DFT results

Calculations on Ca2Eu2In2N [I41/amd] with DFT-r2SCAN yield a max. atomic moment of 6.58 μB, a μ_0M_s of 0.00 T, an absolute value of the spin polarization at EF of 0.00 % and a FM stabilisation energy against the most favourable competing order of -17 meV per magnetic atom. Calculations on a Ni3Al7(111) slab [Im-3m] with the study of adsorption in BEEF-vdW (on RPBE's structures) yield a Bayesian error estimate σ for the adsorption energy of hydrogen (BEEF-vdW) of 0.07 eV, a Bayesian error estimate for the CO adsorption energy (BEEF-vdW) of 0.12 eV and a σ_BEEF-vdW(ΔE_ads(H) − ΔE_ads(CO)) of 0.11 eV.